First-principles data

PBEsol+DMFT gives TiZnAl2 (I4/mmm, no. 139) a maximum PM-phase persistent d-shell moment of 0.353 μB, a largest instantaneous d-shell magnetic moment of 1.727 μB and a m*/m_band of 1.236. AM05 gives TiPt3 (I4/mmm, no. 139) an electronic density of states near the Fermi level (within about 0.2 eV) of 0.609 states/eV per atom and a Fermi-surface average of vF of 3.425 10⁵ m/s. DFT (PBEsol) predicts that Sr2LaCu (P4mm, no. 99) (fixed Ca2LaCu cell) (remark: doubtful) has a room-temperature resistivity of 129.7 μΩ·cm. optB88-vdW gives Sc2TiC2 (C2/c) (on the lattice of Sc2VC2) an electronic density of states near the Fermi level (within about 0.2 eV) of 0.570 states/eV per atom. r2SCAN+SOC gives Pt2Zn2Si (P-3m1) a volume per atom of 15.6 Å³ per atom. MACE-MPA-0 (machine-learned potential) predicts that PdPtAgGa (I4/mmm) (-1% biaxial strain in the (001) plane) has a strain energy of 1.003 meV per atom and an avg. in-plane stress (+ = tension) of -1.049 GPa. DFT (PBEsol) gives KAgBr2 (P4/nmm, no. 129) an electron effective mass of 0.27 m0. r2SCAN+rVV10 predicts that HfSnSe4 (C2/m, no. 12) has an a-axis lattice constant of 13.97 Å, a lattice constant b of 3.777 Å, a lattice parameter c of 6.653 Å, a D_calc of 6.521 g/cc, a ⟨dNN⟩ of 2.682 Å and a β angle of the conventional unit cell of 117.2 deg.